DFT results

(001)-oriented Sr4CaO5 surface (I4/m), 7.6 Å thin film | rigid-ion Morse (force field) | specific surface energy 0.6 J m⁻²
(010)-oriented Ba2Cu2BiS5 surface (C2/m), 8.1 Å thin film | r2SCAN+D3(BJ)-ATM | specific surface energy 0.6 J m⁻²
Fe3Co5 (P3m1), (11-20) surface, 3.7 Å film | PBEsol | specific surface energy 2.8 J m⁻²
(11-20)-oriented tin ditelluride surface (P-3m1), 10.7 Å thin film | PBEsol | specific surface energy 0.4 J m⁻²
(110)-oriented ZrW4Mo5 surface (P4/mmm), 8.9 Å thin film | PET-MAD-S 1.6 (machine-learned potential) | specific surface energy 3.0 J m⁻²
(10-10)-oriented Ti2Al surface (P-62m), 8.7 Å thin film | HSE06 (remark: doubtful: it includes the strain energy of another functional's geometry) | specific surface energy 1.9 J m⁻²
(010)-oriented NiCu2Sn4 surface (C2/m), 10.3 Å thin film | LDA (remark: doubtful: it includes the strain energy of another functional's geometry) | specific surface energy 1.0 J m⁻²
(010)-oriented LiC2HO2 surface (P-1), 4.7 Å thin film | PBEsol | specific surface energy 0.3 J m⁻²
CoAl3 (P63/mmc), (0001) surface, 7.5 Å film | r2SCAN+rVV10 | specific surface energy 1.9 J m⁻²
(10-10)-oriented CoNiGe surface (P-62m), 11.4 Å thin film | r2SCAN+rVV10 (remark: doubtful: it includes the strain energy of another functional's geometry) | specific surface energy 1.7 J m⁻²
Ti6Ni2N (C2/m), (100) surface, 10.1 Å film | PET-OMat-S (machine-learned potential) | specific surface energy 2.2 J m⁻²
(100)-oriented orthorhombic gadolinium aluminate surface, 5.3 Å thin film | SevenNet-l3i5 (machine-learned potential) | specific surface energy 1.2 J m⁻²